Simulation summary

Formula & Case & Theory & Remark & Result \\
\hline
clean surface of InGaZnO4 in the amorphous phase & O atom (bonded to Mo, and to Ga of the surface) of intact adsorbed MoO2Cl2, adsorption density 0.86 nm⁻² & r²SCAN ΔSCF on r²SCAN+rVV10 geometries & not checked against measurements; one small patch, and a learned potential made the glass; partly dissociated, with a bond stretched by over 18%; at best metastable, as a reacted form is lower & initial-state part of the O 1s shift (relative to O bonded to Mo in gaseous MoO2Cl2) 0.30 eV \\
hydroxylated α-cristobalite SiO2(101) (single silanols, 4.9 OH/nm²) & band of the O-H stretch of OH bonded to Hf and Si (one mode per cell) at the reacting site before the step Hf-O-H* + SiCl4 → Hf-O-SiCl3* + HCl (earlier: HfCl4 binds at O-H and loses Cl as HCl, then H2O replaces the grafted group's Cl with OH, releasing HCl (three times)), 1.6 nm² supercell & r²SCAN+rVV10 & - & mean length of the stretching bonds 0.969 Å; Cartesian force constant between the bond's two atoms (along the bond) 46.2 eV/Å² \\